Calculated properties

Formula  Space group  Case  Theory  Remark  Surface energy γ [J m⁻²]  experiment
Al1 In1 N3 Sc1  P3m1  (11-20) surface plane, 9.4 Å thick  rev-vdW-DF2  doubtful: it includes the strain energy of another functional's geometry  2.2  -
Al1 K1 Te2  I4/mcm  (101) surface plane, 8.0 Å thick  PBEsol  -  0.4  -
In1 Lu1 O3  R-3  (10-11) surface plane, 9.2 Å thick  PBEsol  -  1.8  -
SrSnP  P4/nmm  (100) surface, 4.3 Å film  PBEsol  -  0.7  -
Mo2 Ti1  P21/m  (010) surface plane, 8.8 Å thick  PET-OMat-S (machine-learned potential)  -  2.4  -
hcp Ag  P63/mmc  (11-20) surface, 4.3 Å film  SCC-DFTB (tight binding)  -  1.2  Ag (Fm-3m): mean surface energy 1.14 J/m² (crystal-vapour)
Mo1 Ru1  P-6m2  (11-20) surface plane, 6.9 Å thick  r2SCAN  doubtful: it includes the strain energy of another functional's geometry  2.8  -
TiW7  Cmmm  (010) surface, 11.2 Å film  EAM (force field)  -  2.4  -
NaLiSiH6  F-43m  (110) surface, 5.0 Å film  PBE  -  0.3  -
marcasite LiO2  -  (001) surface plane, 6.6 Å thick  PBE  -  0.4  -
Ag1 Ce1 Sb2  P4/nmm  (100) surface plane, 4.4 Å thick  PET-OMat-S (machine-learned potential)  -  0.6  -
N1 Ru1 Ta1  P4/nmm  (100) surface plane, 6.0 Å thick  r2SCAN  doubtful: it includes the strain energy of another functional's geometry  2.8  -
Se2 Sn1  Fd-3m  (001) surface plane, 11.1 Å thick  revPBE  doubtful: it includes the strain energy of another functional's geometry  0.1  -
Au1 Cu1 Sn2  Imm2  (010) surface plane, 10.5 Å thick  PBE  -  0.9  -
C1 Mo2 N1 Ta2  I-4m2  (100) surface plane, 8.7 Å thick  r2SCAN  -  2.2  -
Cu2 Pt1  P21/m  (100) surface plane, 8.9 Å thick  EAM (force field)  -  2.9  -
B19 WIr  -  (001) surface plane, 14.6 Å thick  PBEsol  doubtful: it includes the strain energy of another functional's geometry  2.8  -
MoSi2-type FeAl2  I4/mmm  (100) surface plane, 7.4 Å thick  PBE  doubtful  2.5  -
rock-salt ZrC  Fm-3m  (001) surface, 11.8 Å film  WC  doubtful: it includes the strain energy of another functional's geometry  1.8  ZrC (Fm-3m): mean surface energy 0.9 J/m²
As1 In3 N1 Sb1  P3m1  (11-20) surface plane, 8.3 Å thick  SevenNet-0 (machine-learned potential)  -  0.1  -
Ge2 Th1  I41/amd  (110) surface plane, 4.3 Å thick  PET-MAD-S 1.6 (machine-learned potential)  -  0.9  -
Ga1 In2 Sb3  P3m1  (11-20) surface plane, 4.5 Å thick  AM05  -  0.3  -
C1 Ga2 S1  R3m  (11-20) surface plane, 5.3 Å thick  PET-OMAD-S (machine-learned potential)  -  1.1  -
polar LiOsO3  -  (11-20) surface plane, 10.1 Å thick  SevenNet-0 (machine-learned potential)  -  0.9  -
H2 Pd2 Th1  P6/mmm  (11-20) surface plane, 6.9 Å thick  r2SCAN  -  1.2  -
Mn1 Zn3  P63/mmc  (0001) surface plane, 6.5 Å thick  PBE  -  1.0  -
Al1 Cu1 Ni1  I4mm  (100) surface plane, 4.4 Å thick  PBE  doubtful: it includes the strain energy of another functional's geometry  1.9  -
Fe2Ni  Cmme  (110) surface, 4.6 Å film  r2SCAN  doubtful: it includes the strain energy of another functional's geometry  2.5  -
W2Ni3Si  P63/mmc  (10-10) surface, 4.1 Å film  r2SCAN  doubtful: it includes the strain energy of another functional's geometry  3.1  -
FeSi-type CrSi  -  (001) surface plane, 11.4 Å thick  PBE  doubtful: it includes the strain energy of another functional's geometry  2.3  -
As1 Nb3 P3 Ta1  Cm  (010) surface plane, 8.4 Å thick  r2SCAN  doubtful: it includes the strain energy of another functional's geometry  2.7  -
InGaN2  Pmc21  (010) surface, 11.8 Å film  MACE-MPA-0 (machine-learned potential)  -  1.3  -